WHfC [P31m] by PBEsol => cell volume per atom 13.7 A^3/atom
Pt₄Mo [I4/m] by LAK => cell volume per atom 15.8 A^3/atom
MoLiNa₂F₆ [Fm3̄m] by MS0 => electron band mass 0.60 m0
Na₂K₂OSe [P4mm], +0.8% biaxial strain parallel to (100) by mBEEF => cell volume per atom 22.7 A^3/atom
ordered Cd₀.₂Zn₀.₈Se₀.₈Te₀.₂ [Imm2], at 2 gigapascals by mBEEF => calculated band-gap energy 1.32 eV
ordered In₀.₈Ga₀.₂P₀.₂As₀.₈ [R3m], (0001) biaxial strain, ε_∥ = +4.5%, ε_⊥ = 0 by PET-OMat-S (machine-learned potential) (remark: without LO-TO splitting) => highest-frequency Γ mode without LO–TO splitting 302 cm-1
Ga₂Pt₄YCa [P6̄m2] by HSE12s => cell volume per atom 19.1 A^3/atom
TaTl₂KO₄ [Cm], (001) biaxial strain, ε_∥ = -1.5%, ε_⊥ = 0 by HSE06 => calculated direct band gap 4.019 eV